Within r2SCAN meta-GGA, monoclinic Ni3Te2 (space group P21/m, no. 11) is found to have a plasma frequency of 3.13 eV, a rms Fermi velocity of 3.03 ×10⁵ m/s, a resistivity times mean free path of 16.2 ×10⁻¹⁶ Ω m², a lowest plasma frequency of 2.44 eV, a highest plasma frequency of 3.59 eV and a resistivity times mean free path along best axis of 12.2 ×10⁻¹⁶ Ω m². Within r2SCAN meta-GGA, cubic La3Mg (space group Pm-3m, no. 221) is found to have a plasma frequency of 4.00 eV, a rms Fermi velocity of 4.38 ×10⁵ m/s and a resistivity times mean free path of 14.0 ×10⁻¹⁶ Ω m². monoclinic Ca2PdGa2 (space group C2/m, no. 12) was studied in r2SCAN meta-GGA, where its plasma frequency equals 3.26 eV, its rms Fermi velocity equals 4.04 ×10⁵ m/s, its resistivity times mean free path equals 20.0 ×10⁻¹⁶ Ω m², its lowest plasma frequency equals 2.04 eV, its highest plasma frequency equals 3.72 eV and its resistivity times mean free path along best axis equals 15.5 ×10⁻¹⁶ Ω m². tetragonal La5InS4 (space group I4/m, no. 87) was studied in r²SCAN+rVV10, where its plasma frequency equals 2.96 eV, its rms Fermi velocity equals 4.85 ×10⁵ m/s, its resistivity times mean free path equals 28.3 ×10⁻¹⁶ Ω m², its lowest plasma frequency equals 2.68 eV, its highest plasma frequency equals 3.45 eV and its resistivity times mean free path along best axis equals 21.4 ×10⁻¹⁶ Ω m². tetragonal LaMg2Ge (space group P4/mmm, no. 123) was studied in r2SCAN meta-GGA, where its plasma frequency equals 4.89 eV, its rms Fermi velocity equals 7.48 ×10⁵ m/s, its resistivity times mean free path equals 15.9 ×10⁻¹⁶ Ω m², its lowest plasma frequency equals 4.87 eV, its highest plasma frequency equals 4.91 eV and its resistivity times mean free path along best axis equals 15.6 ×10⁻¹⁶ Ω m². Within r2SCAN meta-GGA, orthorhombic Mo2N (space group Pmm2, no. 25) is found to have a plasma frequency of 2.62 eV, a rms Fermi velocity of 2.70 ×10⁵ m/s, a resistivity times mean free path of 20.9 ×10⁻¹⁶ Ω m², a lowest plasma frequency of 1.94 eV, a highest plasma frequency of 3.23 eV and a resistivity times mean free path along best axis of 13.9 ×10⁻¹⁶ Ω m². Within r2SCAN meta-GGA, orthorhombic NbZn16 (space group Cmcm, no. 63) is found to have a plasma frequency of 3.09 eV, a rms Fermi velocity of 4.96 ×10⁵ m/s, a resistivity times mean free path of 28.3 ×10⁻¹⁶ Ω m², a lowest plasma frequency of 2.59 eV, a highest plasma frequency of 3.58 eV and a resistivity times mean free path along best axis of 23.7 ×10⁻¹⁶ Ω m². Within r2SCAN meta-GGA, tetragonal Mn2FeB2 (space group P4/mbm, no. 127) is found to have a plasma frequency of 3.53 eV, a rms Fermi velocity of 2.80 ×10⁵ m/s, a resistivity times mean free path of 12.4 ×10⁻¹⁶ Ω m², a lowest plasma frequency of 3.44 eV, a highest plasma frequency of 3.70 eV and a resistivity times mean free path along best axis of 11.6 ×10⁻¹⁶ Ω m². Within r2SCAN meta-GGA, orthorhombic Mn2B3 (space group Cmcm, no. 63) is found to have a plasma frequency of 2.84 eV, a rms Fermi velocity of 2.36 ×10⁵ m/s, a resistivity times mean free path of 15.6 ×10⁻¹⁶ Ω m², a lowest plasma frequency of 2.45 eV, a highest plasma frequency of 3.10 eV and a resistivity times mean free path along best axis of 13.3 ×10⁻¹⁶ Ω m². Within r2SCAN meta-GGA, tetragonal La2Cu2AsO2Te (space group P4mm, no. 99) is found to have a plasma frequency of 2.36 eV, a rms Fermi velocity of 4.42 ×10⁵ m/s, a resistivity times mean free path of 39.6 ×10⁻¹⁶ Ω m², a lowest plasma frequency of 0.45 eV, a highest plasma frequency of 2.87 eV and a resistivity times mean free path along best axis of 26.9 ×10⁻¹⁶ Ω m². cubic Sc2AgAu (space group Fm-3m, no. 225) was studied in r2SCAN meta-GGA, where its plasma frequency equals 4.80 eV, its rms Fermi velocity equals 5.25 ×10⁵ m/s and its resistivity times mean free path equals 11.5 ×10⁻¹⁶ Ω m². Within r2SCAN meta-GGA, tetragonal ordered Ca3In0.5Ga0.5 (space group I4/mmm, no. 139) is found to have a plasma frequency of 4.13 eV, a rms Fermi velocity of 5.61 ×10⁵ m/s, a resistivity times mean free path of 17.5 ×10⁻¹⁶ Ω m², a lowest plasma frequency of 3.92 eV, a highest plasma frequency of 4.51 eV and a resistivity times mean free path along best axis of 14.1 ×10⁻¹⁶ Ω m². Sr2Cu6GaAl (space group R-3m) was studied in r2SCAN meta-GGA, where its plasma frequency equals 3.41 eV, its rms Fermi velocity equals 4.42 ×10⁵ m/s, its resistivity times mean free path equals 19.5 ×10⁻¹⁶ Ω m², its lowest plasma frequency equals 3.13 eV, its highest plasma frequency equals 3.54 eV and its resistivity times mean free path along best axis equals 18.6 ×10⁻¹⁶ Ω m². Within r2SCAN meta-GGA, orthorhombic Mg5AgAu2 (space group Pbam, no. 55) is found to have a plasma frequency of 6.55 eV, a rms Fermi velocity of 10.3 ×10⁵ m/s, a resistivity times mean free path of 12.3 ×10⁻¹⁶ Ω m², a lowest plasma frequency of 6.12 eV, a highest plasma frequency of 6.98 eV and a resistivity times mean free path along best axis of 11.1 ×10⁻¹⁶ Ω m². Within r²SCAN+rVV10, 1T-TiTe2 (space group P-3m1, no. 164) is found to have a plasma frequency of 2.73 eV, a rms Fermi velocity of 4.26 ×10⁵ m/s, a resistivity times mean free path of 30.6 ×10⁻¹⁶ Ω m², a lowest plasma frequency of 1.87 eV, a highest plasma frequency of 3.07 eV and a resistivity times mean free path along best axis of 24.4 ×10⁻¹⁶ Ω m². rhombohedral Y8AsP3Te4 (space group R-3m, no. 166) was studied in r²SCAN+rVV10, where its plasma frequency equals 3.65 eV, its rms Fermi velocity equals 5.93 ×10⁵ m/s, its resistivity times mean free path equals 23.0 ×10⁻¹⁶ Ω m², its lowest plasma frequency equals 2.55 eV, its highest plasma frequency equals 4.10 eV and its resistivity times mean free path along best axis equals 18.4 ×10⁻¹⁶ Ω m². Within r2SCAN meta-GGA, cubic MgIrSb (space group F-43m, no. 216) is found to have a plasma frequency of 6.56 eV, a rms Fermi velocity of 7.64 ×10⁵ m/s and a resistivity times mean free path of 9.08 ×10⁻¹⁶ Ω m². tetragonal La2Pd4GaAs3 (space group P-4m2, no. 115) was studied in r2SCAN meta-GGA, where its plasma frequency equals 4.07 eV, its rms Fermi velocity equals 5.47 ×10⁵ m/s, its resistivity times mean free path equals 17.0 ×10⁻¹⁶ Ω m², its lowest plasma frequency equals 3.36 eV, its highest plasma frequency equals 4.39 eV and its resistivity times mean free path along best axis equals 14.7 ×10⁻¹⁶ Ω m². FeRu5Al6 (space group Immm) was studied in r2SCAN meta-GGA, where its plasma frequency equals 4.04 eV, its rms Fermi velocity equals 5.47 ×10⁵ m/s, its resistivity times mean free path equals 17.2 ×10⁻¹⁶ Ω m², its lowest plasma frequency equals 3.30 eV, its highest plasma frequency equals 4.61 eV and its resistivity times mean free path along best axis equals 13.0 ×10⁻¹⁶ Ω m². tetragonal Ta4Rh5Ir4 (space group I4/m, no. 87) was studied in r2SCAN meta-GGA, where its plasma frequency equals 2.85 eV, its rms Fermi velocity equals 2.66 ×10⁵ m/s, its resistivity times mean free path equals 18.0 ×10⁻¹⁶ Ω m², its lowest plasma frequency equals 2.70 eV, its highest plasma frequency equals 3.12 eV and its resistivity times mean free path along best axis equals 15.0 ×10⁻¹⁶ Ω m². hexagonal ScTiAl6 (space group P-6m2, no. 187) was studied in r2SCAN meta-GGA, where its plasma frequency equals 3.74 eV, its rms Fermi velocity equals 4.97 ×10⁵ m/s, its resistivity times mean free path equals 18.2 ×10⁻¹⁶ Ω m², its lowest plasma frequency equals 3.18 eV, its highest plasma frequency equals 3.99 eV and its resistivity times mean free path along best axis equals 16.4 ×10⁻¹⁶ Ω m². Within r2SCAN meta-GGA, Sc3MgN (space group Pm-3m) is found to have a plasma frequency of 1.24 eV, a rms Fermi velocity of 1.13 ×10⁵ m/s and a resistivity times mean free path of 43.6 ×10⁻¹⁶ Ω m². Within r2SCAN meta-GGA, hexagonal Ti2CP (space group P63/mmc, no. 194) is found to have a plasma frequency of 4.24 eV, a rms Fermi velocity of 3.67 ×10⁵ m/s, a resistivity times mean free path of 10.8 ×10⁻¹⁶ Ω m², a lowest plasma frequency of 3.45 eV, a highest plasma frequency of 4.59 eV and a resistivity times mean free path along best axis of 9.37 ×10⁻¹⁶ Ω m². Within r2SCAN meta-GGA, orthorhombic Au2Zn3Ga (space group Pmc21, no. 26) is found to have a plasma frequency of 5.84 eV, a rms Fermi velocity of 8.96 ×10⁵ m/s, a resistivity times mean free path of 13.8 ×10⁻¹⁶ Ω m², a lowest plasma frequency of 5.18 eV, a highest plasma frequency of 6.43 eV and a resistivity times mean free path along best axis of 11.6 ×10⁻¹⁶ Ω m².